wurtzite-structured Ga₀.₆₇Sc₀.₃₃N(0001) thin film with nitrogen-terminated WN(0001) top and bottom electrodes shorted together, t = 8 cation layers, ordered zigzag chains of minority cations, WN (NiAs type) strained to film, monodomain, abrupt interfaces; RPBE on r2SCAN+rVV10 geometries (remark: the same calculation in HSE06 missed its lab check; an electrode reconstructed); electron barrier (interface that the polarization points away from) 2.69 eV; electron barrier (interface that the polarization points toward) 2.24 eV; hole barrier (interface that the polarization points away from) 0.45 eV; hole barrier (interface that the polarization points toward) 0.91 eV
short-circuited Mo(110)/Hf₀.₅Zr₀.₅O₂(001)/Mo(110) capacitor with a polar Pca2_1 film, 8 cation layers, chemically ordered alloy, body-centered cubic Mo strained into lattice match with the film, sharp-interface monodomain model, P relative to Fm-3m fluorite, top-interface N excess of 1/2 per terminating cation, polarized from top to bottom; RPBE on r2SCAN+rVV10 geometries (remark: the same calculation in HSE06 missed its lab check); electron barrier (interface that the polarization points away from) 1.33 eV; electron barrier (interface that the polarization points toward) 1.34 eV; hole barrier (interface that the polarization points away from) 2.83 eV; hole barrier (interface that the polarization points toward) 2.82 eV
Pt(111)/w-Al₀.₆₇Sc₀.₃₃N(0001)/Pt(111) capacitor in short circuit, 8 cation planes thick, ordered alloy with zigzag chains of the rarer cation, fcc Pt strained to fit the film, single domain, with 1 N added for each outermost cation at its top interface, polarized toward the top interface; r2SCAN+rVV10 (remark: the same calculation in HSE06 missed its lab check); electron barrier (interface that the polarization points away from) 1.76 eV; electron barrier (interface that the polarization points toward) 1.75 eV; hole barrier (interface that the polarization points away from) 1.48 eV; hole barrier (interface that the polarization points toward) 1.49 eV
a shorted capacitor of wurtzite Al0.67Sc0.33N (0001) between Al(111) electrodes, 8 cation planes thick, ordered alloy with zigzag chains of the rarer cation, fcc Al strained to fit the film, abrupt single-domain model, with 1/3 F added for each outermost cation at its top interface, polarized away from the top interface; PBEsol with a finer k-mesh on r2SCAN+rVV10 geometries (remark: the same calculation in HSE06 missed its lab check; an electrode reconstructed); electron barrier (interface that the polarization points away from) 1.35 eV; electron barrier (interface that the polarization points toward) 0.74 eV; hole barrier (interface that the polarization points away from) 1.29 eV; hole barrier (interface that the polarization points toward) 1.90 eV
a shorted capacitor of tetragonal (P4mm) BaTiO3 (001) between Pt(001) electrodes, 13 cation planes thick, ending in BaO, fcc Pt strained to fit the film, abrupt single-domain model; TASK on r2SCAN+rVV10 geometries (remark: the same calculation in HSE06 missed its lab check); electron barrier (interface that the polarization points away from) 0.76 eV; electron barrier (interface that the polarization points toward) 1.23 eV; hole barrier (interface that the polarization points away from) 1.88 eV; hole barrier (interface that the polarization points toward) 1.40 eV
short-circuited ZrN(111)/wz-GaN(0001)/ZrN(111) heterostructure with each electrode terminated by its Zr plane, single-domain film of 8 cation layers, sharp interfaces, rocksalt ZrN electrodes strained to the film lattice; PBEsol with a finer k-mesh on r2SCAN+rVV10 geometries (remark: the same calculation in HSE06 missed its lab check; carriers spilled into the film in r2SCAN+rVV10, so barriers and fields reflect a pinned band edge, not the interface; in GaN, electron barriers came out too high and hole barriers too low); electron barrier (interface that the polarization points away from) -0.89 eV; electron barrier (interface that the polarization points toward) 0.57 eV; hole barrier (interface that the polarization points away from) 2.76 eV; hole barrier (interface that the polarization points toward) 1.30 eV
short-circuited W(110)/Hf₀.₅Zr₀.₅O₂(100)/W(110) capacitor with a tetragonal (P42/nmc) film, 8 cation planes thick, ordered alloy, clamped to the polar phase's lattice, pseudocubic indices, fourfold axis in the plane along the polar phase's long axis, bcc W strained to fit the film, abrupt single-domain model; PBEsol on r2SCAN+rVV10 geometries (remark: the same calculation in HSE06 missed its lab check); electron barrier (mean of both interfaces) 0.93 eV; hole barrier (mean of both interfaces) 3.33 eV
ferroelectric orthorhombic (Pca2_1) Hf₀.₅Zr₀.₅O₂(001) sandwiched between IrAl(110) electrodes under short-circuit conditions, 8 cation planes in the ordered alloy film, lattice mismatch taken up by straining the CsCl-type IrAl, sharp-interface monodomain model, polarization relative to the cubic fluorite parent; TASK on r2SCAN+rVV10 geometries (remark: the same calculation in HSE06 missed its lab check); electron barrier (interface that the polarization points away from) 2.63 eV; electron barrier (interface that the polarization points toward) 2.63 eV; hole barrier (interface that the polarization points away from) 2.73 eV; hole barrier (interface that the polarization points toward) 2.73 eV
m-phase (P21/c) ZrO₂(001) capacitor with W(110) top and bottom electrodes shorted together, 8 cation planes thick, clamped to the polar phase's lattice, twofold axis a along the polar phase's long axis, bcc W strained to fit the film, abrupt single-domain model; r2SCAN+rVV10 (remark: the same calculation in HSE06 missed its lab check); electron barrier (mean of both interfaces) 0.89 eV; hole barrier (mean of both interfaces) 3.29 eV
Al(111)/w-AlN(0001)/Al(111) capacitor in short circuit, idealized single-domain stack with sharp interfaces, film of 10 cation planes, its in-plane lattice imposed on cubic close-packed Al; PBEsol on r2SCAN+rVV10 geometries (remark: the same calculation in HSE06 missed its lab check; an electrode reconstructed); electron barrier (interface that the polarization points away from) 1.81 eV; electron barrier (interface that the polarization points toward) 1.88 eV; hole barrier (interface that the polarization points away from) 2.41 eV; hole barrier (interface that the polarization points toward) 2.34 eV
wurtzite-phase GaN (0001) layer between two grounded Zr (0001) contacts, 8 cation planes thick, hcp Zr strained to fit the film, single domain; PBEsol with a finer k-mesh on r2SCAN+rVV10 geometries (remark: the same calculation in HSE06 missed its lab check; an electrode reconstructed; an interface reacted; in GaN, electron barriers came out too high and hole barriers too low); electron barrier (interface that the polarization points away from) 0.34 eV; electron barrier (interface that the polarization points toward) 1.48 eV; hole barrier (interface that the polarization points away from) 1.54 eV; hole barrier (interface that the polarization points toward) 0.40 eV
metal–ferroelectric–metal stack (P4mm BaTiO₃ (001) film, RuO₂ (110) electrodes with O termination, short-circuited), 11 cation planes thick, ending in TiO2, rutile RuO2 strained to fit the film, abrupt single-domain model; r2SCAN+rVV10 (remark: the same calculation in HSE06 missed its lab check; sensitive to spin); electron barrier (interface that the polarization points away from) 1.04 eV; electron barrier (interface that the polarization points toward) 1.04 eV; hole barrier (interface that the polarization points away from) 1.15 eV; hole barrier (interface that the polarization points toward) 1.15 eV
a shorted capacitor of tetragonal (P4mm) BaTiO3 (001) between SrO-ended SrRuO3(001) electrodes, 17 cation planes thick, ending in TiO2, cubic perovskite SrRuO3 strained to fit the film, abrupt single-domain model, with Hf in place of all the outermost cations at its top interface, polarized toward the top interface; RPBE on r2SCAN+rVV10 geometries (remark: the same calculation in HSE06 missed its lab check; a band edge may be pinned at the Fermi level); electron barrier (interface that the polarization points away from) 0.92 eV; electron barrier (interface that the polarization points toward) 0.20 eV; hole barrier (interface that the polarization points away from) 0.97 eV; hole barrier (interface that the polarization points toward) 1.69 eV
shorted FeCAP made of (001)-oriented Pca21 HfO₂ and (111)-oriented, titanium-terminated TiN electrodes, 8 cation layers thick, TiN (NaCl structure) strained to the film's in-plane lattice, single-domain state, abrupt interfaces, polarization zero at cubic fluorite; HSE06 band edges on the r2SCAN+rVV10 line-up (remark: this method missed its lab check); electron barrier (interface that the polarization points away from) 1.62 eV; electron barrier (interface that the polarization points toward) 1.61 eV; hole barrier (interface that the polarization points away from) 4.53 eV; hole barrier (interface that the polarization points toward) 4.54 eV
ferroelectric orthorhombic (Pca2_1) Hf₀.₅Zr₀.₅O₂(001) sandwiched between short-circuited Ta(001) electrodes, single-domain ordered-alloy slab with 8 cation planes, bcc tantalum strained to fit it, atomically abrupt interfaces, polarization measured from the cubic fluorite structure; LDA on r2SCAN+rVV10 geometries (remark: the same calculation in HSE06 missed its lab check); electron barrier (interface that the polarization points away from) 1.10 eV; electron barrier (interface that the polarization points toward) 0.80 eV; hole barrier (interface that the polarization points away from) 2.88 eV; hole barrier (interface that the polarization points toward) 3.18 eV
short-circuited NbN(111)/wz-ZnO(0001)/NbN(111) heterostructure with each electrode terminated by its Nb plane, slab spanning 8 cation planes, NaCl-structure NbN constrained to the film's in-plane lattice, one domain; r2SCAN+rVV10 (remark: the same calculation in HSE06 missed its lab check; an interface reacted; carriers spilled into the film in r2SCAN+rVV10, so barriers and fields reflect a pinned band edge, not the interface); electron barrier (interface that the polarization points away from) -1.01 eV; electron barrier (interface that the polarization points toward) -0.01 eV; hole barrier (interface that the polarization points away from) 2.20 eV; hole barrier (interface that the polarization points toward) 1.19 eV
shorted FeCAP made of (001)-oriented Pca21 Hf₀.₅Zr₀.₅O₂ and (111)-oriented, titanium-terminated TiN electrodes, 8 cation planes thick, ordered alloy, rock-salt TiN strained to fit the film, abrupt single-domain model, polarization counted from cubic fluorite, with Ti in place of all the outermost cations at its top interface, polarized toward the top interface; TASK on r2SCAN+rVV10 geometries (remark: the same calculation in HSE06 missed its lab check; sensitive to spin; the film became distorted at an interface); electron barrier (interface that the polarization points away from) 1.14 eV; electron barrier (interface that the polarization points toward) 0.68 eV; hole barrier (interface that the polarization points away from) 4.20 eV; hole barrier (interface that the polarization points toward) 4.65 eV
FE BaTiO₃ (tetragonal, P4mm, (001) orientation) between the Ru-terminated faces of two RuAl(001) electrodes shorted together, 16 cation planes thick, ending in TiO2 below and BaO above, CsCl-type RuAl strained to fit the film, abrupt single-domain model, polarized toward the top interface; LDA on r2SCAN+rVV10 geometries (remark: the same calculation in HSE06 missed its lab check; the electrode is strained by up to 5.9%; carriers spilled into the film in r2SCAN+rVV10, so barriers and fields reflect a pinned band edge, not the interface); electron barrier (interface that the polarization points away from) 0.42 eV; electron barrier (interface that the polarization points toward) -0.18 eV; hole barrier (interface that the polarization points away from) 1.33 eV; hole barrier (interface that the polarization points toward) 1.93 eV
a shorted capacitor of wurtzite Al0.75Sc0.25N (0001) between N-ended ZrN(111) electrodes, 8 cation planes thick, ordered alloy with zigzag chains of the rarer cation, rock-salt ZrN strained to fit the film, single domain; r2SCAN+rVV10 (remark: the same calculation in HSE06 missed its lab check; an electrode reconstructed; an interface reacted); electron barrier (interface that the polarization points away from) 2.94 eV; electron barrier (interface that the polarization points toward) 2.37 eV; hole barrier (interface that the polarization points away from) 0.97 eV; hole barrier (interface that the polarization points toward) 1.54 eV
thin-film AlN(0001) capacitor (wurtzite phase, IrO₂-terminated SrIrO₃(001) electrodes, short-circuited), 8 cation planes thick, cubic perovskite SrIrO3 strained to fit the film, single domain; HSE06 band edges on the r2SCAN+rVV10 line-up (remark: this method missed its lab check; an electrode reconstructed; an interface reacted); electron barrier (interface that the polarization points away from) 3.52 eV; electron barrier (interface that the polarization points toward) 3.03 eV; hole barrier (interface that the polarization points away from) 2.13 eV; hole barrier (interface that the polarization points toward) 2.62 eV
short-circuited Pd(001)/PbTiO₃(001)/Pd(001) capacitor with a tetragonal P4mm film, 17 cation planes thick, ending in PbO, fcc Pd strained to fit the film, abrupt single-domain model; PBEsol with a finer k-mesh on r2SCAN+rVV10 geometries (remark: the same calculation in HSE06 missed its lab check); electron barrier (interface that the polarization points away from) 1.22 eV; electron barrier (interface that the polarization points toward) 0.50 eV; hole barrier (interface that the polarization points away from) 0.45 eV; hole barrier (interface that the polarization points toward) 1.16 eV
short-circuited TiC(001)/KNbO₃(001)/TiC(001) heterostructure with KNbO₃ in the tetragonal P4mm phase, 17 cation planes thick, ending in NbO2, rock-salt TiC strained to fit the film, abrupt single-domain model; r2SCAN+rVV10 (remark: the same calculation in HSE06 missed its lab check; the electrode is strained by up to 8.1%; sensitive to the k-mesh; carriers spilled into the film in r2SCAN+rVV10, so barriers and fields reflect a pinned band edge, not the interface); electron barrier (interface that the polarization points away from) -0.11 eV; electron barrier (interface that the polarization points toward) -0.44 eV; hole barrier (interface that the polarization points away from) 2.09 eV; hole barrier (interface that the polarization points toward) 2.42 eV
(001)-oriented SrRuO₃/P4mm-PbTiO₃/SrRuO₃ heterostructure with RuO₂-terminated electrodes under short-circuit boundary conditions, 17 cation planes thick, ending in PbO, cubic perovskite SrRuO3 strained to fit the film, abrupt single-domain model, with Sr in place of all the outermost cations at its top interface, polarized toward the top interface; HSE06 band edges on the r2SCAN+rVV10 line-up (remark: this method missed its lab check; carriers spilled into the film in r2SCAN+rVV10, so barriers and fields reflect a pinned band edge, not the interface); electron barrier (interface that the polarization points away from) 1.66 eV; electron barrier (interface that the polarization points toward) 0.18 eV; hole barrier (interface that the polarization points away from) 1.18 eV; hole barrier (interface that the polarization points toward) 2.66 eV
wurtzite-structured AlN(0001) thin film with nitrogen-terminated WN(0001) top and bottom electrodes shorted together, tFE = 8 cation layers, WN (NiAs type) strained to match the FE, single domain, abrupt metal/FE interfaces; spin-polarized r2SCAN+rVV10 on geometries relaxed without spin (remark: the same calculation in HSE06 missed its lab check; an electrode reconstructed; sensitive to spin); electron barrier (interface that the polarization points away from) 3.88 eV; electron barrier (interface that the polarization points toward) 4.13 eV; hole barrier (interface that the polarization points away from) 1.05 eV; hole barrier (interface that the polarization points toward) 0.80 eV